Q: What does r2SCAN meta-GGA give for TiW8 (space group I4/mmm)?
A: The energy of formation is -0.1 eV/atom.

Q: What does r2SCAN meta-GGA give for LiTi2S4 (space group C2/m)?
A: The energy of formation is -1.6 eV/atom.

Q: What does r2SCAN meta-GGA give for AgBS2 (space group I-42d, No. 122)?
A: The energy of formation is -0.3 eV/atom.

Task: estimate the r2SCAN+rVV10 result for Nb2O2(Se2O5)(SeO3)2 (space group P1, No. 1).
Answer: energy of formation -1.6 eV/atom

Q: What does r2SCAN+rVV10 give for La3AlO (space group Pm-3m, No. 221)?
A: The energy of formation is -1.5 eV/atom.

Q: What does r2SCAN meta-GGA give for BaAg4Al6 (space group P-6m2, No. 187)?
A: The energy of formation is -0.2 eV/atom.

Q: What does r2SCAN+D4 give for AlTe (space group R3m)?
A: The energy of formation is -0.4 eV/atom.

Q: What does r2SCAN+rVV10 give for Sr3ScRhO6 (space group R-3c, No. 167)?
A: The energy of formation is -2.9 eV/atom.

Q: What does vdW-DF-cx give for Ge2Se3 (space group P-31m)?
A: The energy of formation is -0.2 eV/atom.

Task: estimate the HSE06 hybrid DFT result for InGa3N4 (space group Pmn21, No. 31).
Answer: energy of formation -0.4 eV/atom

Q: What does r2SCAN+rVV10 give for Dy3GaS6 (space group Cmc21, No. 36)?
A: The energy of formation is -2.0 eV/atom.

Task: estimate the r2SCAN+rVV10 result for YPt4Ag (space group F-43m, No. 216).
Answer: energy of formation -0.8 eV/atom

Task: estimate the r2SCAN+D4 result for Cu2SiSe3 (space group P31, No. 144).
Answer: energy of formation -0.3 eV/atom

Task: estimate the r2SCAN meta-GGA result for lithium cyanamide (Li2CN2) (space group I4/mmm, No. 139).
Answer: energy of formation -0.8 eV/atom

Task: estimate the r2SCAN meta-GGA result for CaLa2In3 (space group P-3m1).
Answer: energy of formation -0.6 eV/atom

Task: estimate the r2SCAN+U result for Li2BiNi3O8 (space group P4332, No. 212).
Answer: energy of formation -1.3 eV/atom

Q: What does r2SCAN meta-GGA give for BaAu4Al4 (space group I4/m)?
A: The energy of formation is -0.6 eV/atom.

Task: estimate the r2SCAN meta-GGA result for 3R-cuprous aluminate.
Answer: energy of formation -2.3 eV/atom

Task: estimate the r2SCAN meta-GGA result for SrAg5 (space group P6/mmm).
Answer: energy of formation -0.2 eV/atom

Q: What does r2SCAN meta-GGA give for Sc11Se12 (space group Cmmm, No. 65)?
A: The energy of formation is -1.9 eV/atom.

Q: What does r2SCAN+U give for AlW3O8 (space group P-1, No. 2)?
A: The energy of formation is -2.3 eV/atom.

Q: What does r2SCAN meta-GGA give for ZnSnNb2O8 (space group C2/c)?
A: The energy of formation is -2.4 eV/atom.

Q: What does r2SCAN+rVV10 give for MgAgBi (space group F-43m, No. 216)?
A: The energy of formation is -0.1 eV/atom.

Task: estimate the r2SCAN+rVV10 result for HgZn2S3 (space group Cmc21).
Answer: energy of formation -0.7 eV/atom